crystal  space group  system  method  result
Sr2Au3Al4Sb  P-4m2  121Sb Mössbauer spectrum  DFT-r2SCAN  Sb isomer shift δ (vs. InSb) -0.83 mm/s; Mössbauer quadrupole coupling of antimony 8.94 mm/s; EFG tensor eigenvalue V_zz for Sb -20.4 ×10²¹ V/m²; η_Q(Sb) 0.00
Ba₂AlSbAs  No. 11  121Sb Mössbauer spectrum  r2SCAN+rVV10  Sb isomer shift δ (vs. InSb) 0.64 mm/s; Mössbauer quadrupole coupling of antimony -6.16 mm/s; EFG tensor eigenvalue V_zz for Sb 14.0 ×10²¹ V/m²; η_Q(Sb) 0.50
ZnAlSb₂  No. 122  121Sb Mössbauer spectrum  r2SCAN+rVV10  Sb isomer shift δ (vs. InSb) 0.44 mm/s; Mössbauer quadrupole coupling of antimony -0.97 mm/s; EFG tensor eigenvalue V_zz for Sb 2.22 ×10²¹ V/m²; η_Q(Sb) 0.56
Y₈Sb₃Te₄S  No. 166  121Sb Mössbauer spectrum  r2SCAN+rVV10  Sb isomer shift δ (vs. InSb) 1.70 mm/s; Mössbauer quadrupole coupling of antimony 0.85 mm/s; EFG tensor eigenvalue V_zz for Sb -1.94 ×10²¹ V/m²; η_Q(Sb) 0.46
Sc₆Bi₃Sb₂Te  No. 12  121Sb Mössbauer spectrum  r2SCAN+rVV10  Sb isomer shift δ (vs. InSb) 1.46 mm/s; Mössbauer quadrupole coupling of antimony 0.20 mm/s; EFG tensor eigenvalue V_zz for Sb -0.47 ×10²¹ V/m²; η_Q(Sb) 0.29
In₁₂Sn₃Sb  No. 123  121Sb Mössbauer spectrum  DFT-r2SCAN  Sb isomer shift δ (vs. InSb) -2.76 mm/s; Mössbauer quadrupole coupling of antimony -0.37 mm/s
GaAm₂SbO₇  No. 74  121Sb Mössbauer spectrum  DFT-r2SCAN  Sb isomer shift δ (vs. InSb) 7.67 mm/s; Mössbauer quadrupole coupling of antimony -5.55 mm/s; EFG tensor eigenvalue V_zz for Sb 12.7 ×10²¹ V/m²; η_Q(Sb) 0.29
Ti6FeSb2  P-62m  121Sb Mössbauer spectrum  DFT-r2SCAN  Sb isomer shift δ (vs. InSb) 2.05 mm/s; Mössbauer quadrupole coupling of antimony -2.78 mm/s; EFG tensor eigenvalue V_zz for Sb 6.34 ×10²¹ V/m²; η_Q(Sb) 0.00